Computed values

m-zirconium oxide, vacancy-chlorine pair (V_O–Cl_O), charge 0, spin 1/2, on the O site with 3 Zr at a mean 2.09 Å and the O site with 3 Zr at a mean 2.09 Å, about C1 symmetry, nucleus: Zr with 6 O at 2.03 to 2.32 Å, 4.01 Å from the atom with the most spin | PBEsol on HSE06 geometries (remark: hardly checked against measurements for such a metal; the orbital term is left out, and may be large; the isotropic part lacks core polarization) | axial ⁹¹Zr hyperfine coupling b (A∥ = a + 2b): 0.67 MHz
ordered Hf₀.₅Zr₀.₅O₂ (Pc), scandium-scandium pair (Sc_Hf–Sc_Hf), polar orthorhombic phase, Hf and Zr in alternate (001) planes, charge -1, spin 1/2, about C1 symmetry, nucleus: Zr with 7 O at 2.04 to 2.25 Å, 2.25 Å from the atom with the most spin | DFT-HSE06 (remark: this charge is never the stable one; the isotropic part lacks core polarization) | axial ⁹¹Zr hyperfine coupling b (A∥ = a + 2b): 0.25 MHz
low quartz (silicon(IV) oxide), zirconium-phosphorus pair (Zr_Si–P_Si), charge 0, spin 1/2, about C1 symmetry, nucleus: Zr with 5 O at 1.92 to 2.76 Å, part of the defect, 3.15 Å from the atom with the most spin | DFT-HSE06 (remark: this charge is never the stable one; the isotropic part lacks core polarization) | axial ⁹¹Zr hyperfine coupling b (A∥ = a + 2b): 0.27 MHz
o-hafnium dioxide (Pca2₁), zirconium-titanium pair (Zr_Hf–Ti_Hf), charge -1, spin 1/2, about C1 symmetry, nucleus: Zr with 7 O at 2.04 to 2.30 Å, part of the defect, 3.73 Å from the atom with the most spin | r2SCAN on HSE06 geometries (remark: hardly checked against measurements for such a metal; the electron may be partly the host's own; the isotropic part lacks core polarization; in a test radical the isotropic part was over 25% off the all-electron value) | axial ⁹¹Zr hyperfine coupling b (A∥ = a + 2b): -0.28 MHz
wurtzite aluminium nitride (P6₃mc), zirconium-zinc pair (Zr_Al–Zn_Al), charge +1, spin 1/2, about Cs symmetry, nucleus: Zr with 5 N at 2.03 to 2.93 Å, part of the defect, 4.98 Å from the atom with the most spin | DD-PBE0 on HSE06 geometries (remark: the isotropic part lacks core polarization) | axial ⁹¹Zr hyperfine coupling b (A∥ = a + 2b): -1.23 MHz
zirconium(IV) silicate (ZrSiO₄) (I4₁/amd), hydrogen-lanthanum pair (Hᵢ–La_Zr), charge +2, spin 1, about C1 symmetry, nucleus: Zr with 8 O at 2.05 to 2.31 Å, 8.31 Å from the atom with the most spin | PBEsol on HSE06 geometries (remark: the defect's images may have set the spin's place; the isotropic part lacks core polarization) | axial ⁹¹Zr hyperfine coupling b (A∥ = a + 2b): -0.08 MHz